DFT results

Compound & Method & Remark & Segregation energy from its most stable site in bulk Ru (negative if bound) [eV] \\
\hline
N diffusion along the (10-12)[1-210] symmetric tilt grain boundary in hcp Ru & r²SCAN & this method missed its lab check & -1.07 \\